DFT results

[PBEsol on r2SCAN geometries] substitutional P on the Ru site in amorphous Ru₇₀Ta₃₀, avg. over sites (remark: the same calculation in r2SCAN missed its lab check; a learned potential made the glass; sites were chosen for an easy hop of the host's atom): relative activation energy for vacancy hopping vs Ru (barrier difference less binding) = -0.25 eV